Computed values

(101) surface of α-cristobalite SiO2 with 4.9 Si–H bonds per nm², HfCl4 adsorbed, lateral cell area 1.63 nm², under 10 Pa of gas by transition-state theory on r2SCAN+rVV10 (remark: not checked against measurements) -> base-10 logarithm of the equilibrium fractional coverage of the intact adsorbate at 250 °C, without reactions -9.5
bare W(110), Mo(CO)6 adsorbed on a full inhibitor layer of ethanol (bound by EtOH → C2H5O* + ½ H2; 6.7 per nm²), less one molecule per cell,, 1.48 nm² cell, gas at 10 Pa by transition-state theory on rev-vdW-DF2//r2SCAN+rVV10 (remark: not checked against measurements; the reference layer relaxed to a lower form; with estimated vibrations) -> base-10 logarithm of the equilibrium fractional coverage of the intact adsorbate at 250 °C, without reactions -10.9
β-Si3N4(0001) with 6.0 OH/nm² and 6.0 NH/nm², pyridine adsorbed, lateral cell area 1.50 nm², under 10 Pa of gas by transition-state theory on ωB97M-V//r2SCAN+rVV10 (remark: not checked against measurements; the slab has a lower form) -> base-10 logarithm of the equilibrium fractional coverage of the intact adsorbate at 250 °C, without reactions -5.5
amorphous Al2O3 with 7.2 OH per nm², isopropoxodimethylaluminium adsorbed on a full inhibitor layer of (dimethylamino)trimethylsilane (bound by SiMe3(NMe2) + H* → SiC3H9* + C2H7N; 2.7 per nm²), 1.11 nm² cell, gas at 10 Pa by transition-state theory on rev-vdW-DF2//r2SCAN+rVV10 (remark: not checked against measurements; one patch of a glass that a learned potential made; the slab has a lower form; with estimated vibrations) -> base-10 logarithm of the equilibrium fractional coverage of the intact adsorbate at 250 °C, without reactions -9.5
bare Ru(0001), HfI4 adsorbed on a full inhibitor layer of pyridine (bound by pyridine → pyridine*; 2.5 per nm²), 1.57 nm² cell, gas at 10 Pa by transition-state theory on rev-vdW-DF2//r2SCAN+rVV10 (remark: not checked against measurements; with estimated vibrations) -> base-10 logarithm of the equilibrium fractional coverage of the intact adsorbate at 250 °C, without reactions -9.3
bare Cu(111) surface, bis(cyclopentadienyl)cobalt adsorbed on a full inhibitor layer of butanethiol (bound by BuSH → C4H9S* + ½ H2; 6.1 per nm²), less one molecule per cell,, lateral cell area 1.48 nm², under 10 Pa of gas by transition-state theory on r2SCAN+rVV10 (remark: not checked against measurements; with estimated vibrations) -> base-10 logarithm of the equilibrium fractional coverage of the intact adsorbate at 250 °C, without reactions -7.4
a-HfO2 (6.7 OH/nm²), dimethylbis(methylcyclopentadienyl)hafnium adsorbed on a full inhibitor layer of acetic acid (bound by AcOH + OH* → C2H3O2* + H2O; 6.7 per nm²), lateral cell area 1.19 nm², under 10 Pa of gas by transition-state theory on HSE06-D3(BJ)//r2SCAN+rVV10 (remark: not checked against measurements; one patch of a glass that a learned potential made; with estimated vibrations) -> base-10 logarithm of the equilibrium fractional coverage of the intact adsorbate at 250 °C, without reactions -7.0
bare Mo(110) surface, MoCl5 adsorbed on a full inhibitor layer of pyridine (bound by pyridine → C5H4N* + ½ H2; 4.6 per nm²), lateral cell area 1.54 nm², under 10 Pa of gas by transition-state theory on optB88-vdW//r2SCAN+rVV10 (remark: not checked against measurements; each molecule is taken to wait as the bound ion; the adsorbed precursor is ionized, so this holds only at about one per cell; with estimated vibrations) -> base-10 logarithm of the equilibrium fractional coverage of the intact adsorbate at 400 °C, without reactions 0.0
clean (100)-oriented TiN surface, butanal adsorbed, lateral cell area 1.16 nm², under 10 Pa of gas by transition-state theory on rev-vdW-DF2//r2SCAN+rVV10 (remark: not checked against measurements) -> base-10 logarithm of the equilibrium fractional coverage of the intact adsorbate at 250 °C, without reactions -3.3